Computed values

NaCu₂O₂ [Pnma] / r2SCAN / calculated density: 5.12 g/cc / decomposition energy ΔE_d (compound minus competing phases): -35 meV/atom / cohesive energy: 3.91 eV atom⁻¹
Li₂HfTeO₆ [R3] / r²SCAN+rVV10 / calculated density: 6.58 g/cc / decomposition energy ΔE_d (compound minus competing phases): -11 meV/atom / cohesive energy: 5.33 eV atom⁻¹